outward N diffusion at Ru(10-11), absorbed N (up to 2.15 Å deep) to adsorbed, each in its lowest-energy site, 1.5 atoms/nm² | RPBE + harmonic transition-state theory on rescaled rev-vdW-DF2 geometries and vibrations (remark: the same calculation in rev-vdW-DF2 missed its lab check) | log₁₀ rate constant (s⁻¹) at 200 °C: 11.8 | log₁₀ rate constant (s⁻¹) at 300 °C: 12.0 | log₁₀ rate constant (s⁻¹) at 400 °C: 12.2
trigonally bonded (sp²) a-BN, reaction B-N + H2 → B-H + H-N of one molecule with one B-N bond, one scissile bond of 1.51 Å chosen for a low-energy transition state and product, 3 N around the attacked B, 3 B around the leaving N at 105° and 135° to the scissile bond | transition-state theory on r2SCAN+rVV10 (remark: not checked against measurements; the glass is a bond-switching model; may be several orders of magnitude too high; no tunnelling or back reaction) | log10(k/s⁻¹) at 25 °C, with the molecule already next to the bond: -3.5 | base-10 logarithm of the per-bond reaction rate in s⁻¹ under equilibrium with the gas phase (p = 1 bar, T = 25 °C): -12.1